DFT results

1. chlorinated m-HfO2(-111) (2.3 terminal Cl/nm², 6.9 bridging Cl/nm²), reaction Mo(PhEt)2 → Mo(PhEt)* + PhEt (Mo(PhEt)2 = bis(ethylbenzene)molybdenum), 1.31 nm² cell, gas at 10 Pa: transition-state theory on r²SCAN+rVV10 (remark: this method missed its lab check on sticking probabilities; a lower path may exist; a spin crossing wasn't calculated; an electron probably moves on adsorption; includes the strain of a crowded layer; the saddle may be that of another motion) Arrhenius activation energy for reaction from the adsorbed state (250 °C) 1.69 eV, log10(ν / s⁻¹) of the reaction out of the adsorbed state at 250 °C 13.5, lg(k/s⁻¹) for the reaction starting from the adsorbed state, 250 °C -2.8